Calculated properties

According to DFT-HSE06, CuAuSn [I4/mmm, tetragonal] (+4.5% uniaxial strain along [110]) has a calculated band gap of 0.00 eV. At the DFT-HSE06 level, AgPS [Pnma, orthorhombic] shows a calculated band gap of 0.86 eV. According to DFT-PBEsol, KSe (dipotassium diselenide) [P-6m2, hexagonal] has a calculated band gap of 0.38 eV. According to HSEsol, Mg3Zn3S4Se2 [P3m1, trigonal] has a calculated band gap of 2.74 eV.